DFT results

SevenNet-l3i5 (machine-learned potential) run on RhPd8 (I4/mmm), (110) surface, 17.4 Å film finished: surface energy γ = 1.14 J/m2
PBE0 run on ThTlAuSeS2 (Cmcm) (remark: doubtful: it includes the strain energy of another functional's geometry) finished: mixing enthalpy with respect to Cmcm ThTlAuSe3 and Cmcm ThTlAuS3 = 4.294 meV/atom
DFT-PBEsol run on Sc4Ga2CN (P-3m1), neutral H interstitial, 32 atoms/cell finished: N(E) within ~0.4 eV of EF = 0.497 states/eV per atom
SevenNet-0 (machine-learned potential) run on Cs3RbCd4O2Se4 (P1) finished: arithmetic mean of the Voigt and Reuss shear moduli = 10.05 GPa, polycrystalline Young's modulus (Hill) = 25.98 GPa, largest normal-mode wavenumber at the simulation cell's Brillouin-zone center = 475.3 cm-1, mixing enthalpy with respect to C2/m Cs2Cd2OSe2 and C2/m Rb2Cd2OSe2 = 1.097 meV/atom, VRH Poisson's ratio = 0.293, aggregate compressional wave velocity VP = 2.640 km s⁻¹
r2SCAN+rVV10 run on body-centered cubic vanadium, Ni on a lattice site, 1 in every 32 substituted finished: energy of substitution = -0.54 eV
DFT-r2SCAN run on NaAcPo2 (11-20) surface (R-3m), slab thickness = 4.8 Å finished: surface energy γ = 0.44 J/m2
HISS run on BaY2NiO5 (Immm), (100) surface, 5.6 Å film (remark: not the ground state) finished: net magnetization = 0.22 Bohr magnetons per atom
r2SCAN+rVV10 run on Mo3NiB3 (Cmcm) finished: N(E) within ~0.4 eV of EF = 0.364 states/eV per atom